Calculated properties

With r2SCAN, we obtain for the S_C–Ge_Si pair in 4H-silicon carbide (C(h) and Si(h) sites, M = 0 μB (q = +2) and 1 μB (q = +1)) (remark: the pair isn't bound at some charges; this method missed its lab check) an ε(2+/+) − Ev of 2.10 eV and an Ec − ε(2+/+) of 0.51 eV.
Calculations on the reaction Si2Cl6* → 2 SiCl3* on Si-terminated PtSi(011) (axes b < a < c) precovered with 3.8 PF3 per nm² (slab cell with a surface area of 1.58 nm²) with RPBE//rev-vdW-DF2 (remark: the layer has a lower arrangement that the search missed; the surface itself rearranges; only an estimate, as no saddle converged) yield a TS energy vs. gas-phase reactant of 3.33 eV.
Calculations on the etch step (*Si)2(*SiF)SiF + F2(g) → (*Si)(*SiF)SiF2 + *SiF (F2 breaking the Si-Si back bond; biaxially strained by -2%) on (2×1) Si(100) with one fluorine atom chemisorbed on each atom of the surface dimers (A_cell = 1.14 nm²) with r2SCAN+rVV10 yield a post-reaction outward dipole of the simulation cell minus that of the pre-reaction surface (any gas-phase product excluded) of -0.05 e Å.
With transition-state theory on HSE06-D3(BJ)//r2SCAN+rVV10 with a CCSD(T) cluster correction, we obtain for the etch step (*N)2(*NH)Si(OH) + HCl(g) → (*N)2(*NH)SiCl + H2O(g) (HCl replacing OH) on NH2/NH-terminated β-Si3N4(0001) (6.0 NH2/nm², 6.0 NH/nm²) (A_cell = 1.50 nm²) (remark: r2SCAN+rVV10 missed its lab check on barriers; a higher saddle may lie on the way) a common logarithm of the rate in s⁻¹ per empty site for crossing the barrier from the gas at 1 Torr and 250 °C of -14.4 and a common logarithm of the rate in s⁻¹ per empty site for crossing the barrier from the gas at 1 Torr and 600 °C of -7.5.
Calculations on an ordered monolayer of the carboxylic acid C7H5F9O2 (R-COOH → RCOO* + ½ H2, R = 1H,1H,2H,2H-perfluorohexyl) on bare (111)-oriented platinum surface (3 × 10¹⁴ molecules/cm², 1 per cell) with rev-vdW-DF2 (remark: this kind of calculation missed its lab check) yield a ML thickness (top atom of uncoated substrate to top atom of film, leaving out H) of 9.1 angstrom.
Calculations on gaseous Fe(CO)4(PMe3) (name: tetracarbonyl(trimethylphosphine)iron) with ωB97M-V without VV10//ωB97X-D3(BJ) (remark: not checked against measurements) yield an orientationally averaged static electronic polarizability of 22.2 Å^3.
With HSE06, we obtain for As_O in ZnO (zinc oxide) (total magnetic moment 1 μB for q = 0 and 0 μB for q = -1) (remark: such energies were too low in their lab check) a vertical electron photoionization energy of the defect in charge state -1 of 1.19 eV and a vertical emission energy for radiative hole capture at charge state -1 of 1.35 eV.
With harmonic transition-state theory on RPBE//rev-vdW-DF2, we obtain for Ir(hfac)(CO)2* → Ir(hfac)(CO)* + CO* on Ir(111) with 23.0 B atoms nm⁻² preadsorbed (1.61 nm² cell, hfac: hexafluoroacetylacetonate) (remark: the layer has a lower arrangement that the search missed; the surface itself rearranges; the layer rearranges into a higher form than its reference, and a lower one may exist; the search may have missed a lower arrangement of the layer; may be too fast, as any rise to the separated fragments isn't counted) a log₁₀ of the surface reaction probability per collision from the gas phase at 300 °C of -7.3.
Calculations on a (001) superlattice of perovskite BaTiO3 and BaZrO3 (2 and 2 cation planes in turn, stress-free, space group Pnc2) with r2SCAN+rVV10 (remark: not checked against measurements) yield an effective coordination number (ECN) of titanium of 4.4, a maximum Ti displacement from the ideal position of 0.26 angstrom, a mean bond distance around Zr of 2.088 angstrom, a shortest Zr–ligand distance of 2.070 angstrom, an effective coordination number (ECN) of zirconium of 6 and a maximum Zr displacement from the ideal position of 0.09 angstrom.
With harmonic transition-state theory on rev-vdW-DF2, we obtain for Al(CH3)2Cl* → Al(CH3)2* + Cl* on Al/Sc-terminated Al3Sc(111) with 4.3 preadsorbed N(CH3)2 per nm² (slab cell with a surface area of 1.16 nm²) (remark: this method missed its lab check on clean surfaces' barriers; the barrier may be far too high, as the path may not begin at the reactant's lowest pose; the surface itself rearranges; the layer rearranges into a higher form than its reference, and a lower one may exist; a lower path, on which other bonds change too, may exist; any barrier to entering the layer is left out; may be too fast, as any rise to the separated fragments isn't counted) a log10 γ (reaction probability per gas-phase collision with the surface, no blocking by the layer, 300 °C) of -7.9.
Calculations on the band of the Hf-N stretch of NH bonded to C and Hf (one mode per cell) at the reacting site after the step O-HfCl3* + MeNH2 → O-HfCl2(NHMe)* + HCl (earlier: HfCl4 binds at O-H and loses Cl as HCl) on α-cristobalite SiO2(101) with a single-silanol density of 4.9 nm⁻² (1.6 nm² per periodic cell) with r2SCAN+rVV10 (remark: the product may have lower forms) yield an avg. bond length (stretching bonds) of 2.050 angstrom and a Cartesian force constant of the bonded pair projected onto the bond axis of 15.4 eV/Å².
With HISS, we obtain for N_i in cubic C (carbon) (Fd-3m, cubic) (total magnetic moment 1 μB for q = 0 and 0 μB for q = -1) (remark: such values missed their lab check) a vertical photoluminescence energy for electron capture at charge 0 of 1.37 eV, a vertical electron photoionization energy of the defect in charge state -1 of 1.49 eV, a vertical emission energy for radiative hole capture at charge state -1 of 4.53 eV and an E_opt (vertical), hole photoionization to the valence band from charge 0 of 4.65 eV.
Calculations on Ru_Al in α-alumina (charge +2, spin 3/2, about C3 symmetry, nucleus: Ru with 6 O at 1.89 to 1.96 Å, part of the defect and with the most spin) with HSE06 yield an atomic spin population (Voronoi partitioning) of 2.099 electrons, a spin-up minus spin-down s occupation in the atom's PAW sphere of 0.008 electrons, a p-projected spin magnetization within the atom's PAW sphere of 0.009 electrons, a d contribution to the site's PAW-sphere spin magnetisation of 2.072 electrons and a f-projected spin magnetization within the atom's PAW sphere of 0.001 electrons.
With r2SCAN, we obtain for an O atom (bonded to 1 In, 1 Ga and 1 Zn; to 2 In, 1 Ga and 1 Zn without the defect; 3.77 Å from the defect) at interstitial H (charge -1; as a hydroxyl; nearest metals In at 2.4 Å, In at 2.7 Å, In at 2.7 Å, In at 3.0 Å and Ga at 3.2 Å) in a-In–Ga–Zn–O with cation ratio In:Ga:Zn = 3:1:1 (remark: not checked against measurements; a learned potential made the glass; the structure isn't a minimum in HSE06; it may ionize in a larger cell; metals trap two of the electrons, and in HSE06 such forms are almost never as stable as charge +1; without the cell's charged background, about 0.2 eV higher per unit of positive charge; with the core hole its sign may differ) a ΔEB(O 1s, initial state) with respect to the pristine-film O average of -0.40 eV and an initial-state O 1s core-level shift (CLS) from the same atom's binding energy in the pristine structure of -0.60 eV.
Calculations on gaseous Cr(CO)4(N2) (name: tetracarbonyl(dinitrogen)chromium) with binary-encounter-Bethe (BEB) theory on G0W0 levels//ωB97X-D3(BJ) (remark: not checked against measurements) yield a total ionization cross section at an incident electron energy of 8 eV of 0.0621 Å², a total ionization cross section at an incident electron energy of 10 eV of 0.700 Å², a total ionization cross section at an incident electron energy of 12 eV of 1.31 Å², a total ionization cross section at an incident electron energy of 15 eV of 2.19 Å², a total ionization cross section at an incident electron energy of 20 eV of 5.42 Å² and a total ionization cross section at an incident electron energy of 30 eV of 11.4 Å².
Calculations on Al on Zn's site next to N on Se's site in zinc-blende ZnSe (F-43m) (charge 0, C3v symmetry, local vibrational mode: the highest of 4, shared by the defect's Al and N) with r2SCAN yield a harmonic wavenumber of 683 cm^-1, a harmonic vibrational frequency (64-site supercell, single k-point) of 685 cm^-1 and a harmonic vibrational frequency with the defect's ¹⁴N replaced by ¹⁵N of 666 cm^-1.